First-principles data

Calculations on theta-tantalum(III) nitride (P6̄m2, #187) with LDA yield a N(E) within ~0.2 eV of E_F of 0.037 states/eV per atom.

With r2SCAN+rVV10, we obtain for PtTe (R3̄m, #166) a N(E) within ~0.2 eV of E_F of 0.440 states/eV per atom and an average v_F of 8.350 10⁵ m/s.

With PBEsol, we obtain for a (100)-cut slab of HgIn₂ (thickness ≈ 9 Å, Ag substituted for the outermost Hg) (remark: doubtful) a N(E) within ~0.2 eV of E_F of 0.447 states/eV per atom.

With PBEsol, we obtain for hcp elemental sodium a N(E) within ~0.2 eV of E_F of 0.458 states/eV per atom and an average v_F of 10.66 10⁵ m/s.

Calculations on Ti (Fm-3m) with PBE yield a N(E) within ~0.2 eV of E_F of 1.720 states/eV per atom and an average v_F of 3.376 10⁵ m/s.

With PBEsol, we obtain for WMo₂ (Fmmm, #69) a N(E) within ~0.2 eV of E_F of 0.567 states/eV per atom and an average v_F of 7.409 10⁵ m/s.

Calculations on the (001) surface of AgCuF4 (P21/c) (8.0 Å film) with LDA yield a N(E) within ~0.2 eV of E_F of 0.527 states/eV per atom.

Calculations on the (110) face of TaRu₂Al (P4/mmm, #123) (6.5 Å thick film) with PBEsol yield a N(E) within ~0.2 eV of E_F of 0.759 states/eV per atom.

With PBEsol, we obtain for the (110) face of IrRhAl₂ (P4/mmm, #123) (6.3 Å thick film) a N(E) within ~0.2 eV of E_F of 0.466 states/eV per atom.

With LDA, we obtain for Ni₂Cu₂Al₃ (C2/m, #12) a N(E) within ~0.2 eV of E_F of 0.391 states/eV per atom.

With r2SCAN, we obtain for 2H-tantalum disulphide a N(E) within ~0.2 eV of E_F of 0.714 states/eV per atom.

Calculations on the (101̄0) face of Ta₂NbC₃ (P3̄m1, #164) (13.7 Å thick film) with PBEsol yield a N(E) within ~0.2 eV of E_F of 0.309 states/eV per atom.

With PW91, we obtain for rock-salt lanthanum monoarsenide (remark: doubtful) a N(E) within ~0.2 eV of E_F of 0.086 states/eV per atom.

Calculations on a 2D sheet of ZrBr (zirconium(I) bromide) (R3̄m, #166) (2 layers thick) with PBE (remark: doubtful) yield a N(E) within ~0.2 eV of E_F of 0.199 states/eV per atom.

With PBE, we obtain for a 2D sheet of WMoTe₄ (Pm, #6) (2 layers thick) a N(E) within ~0.2 eV of E_F of 0.225 states/eV per atom.

With LDA, we obtain for TiCo2Hg (Fm-3m) (remark: doubtful) a N(E) within ~0.2 eV of E_F of 0.416 states/eV per atom.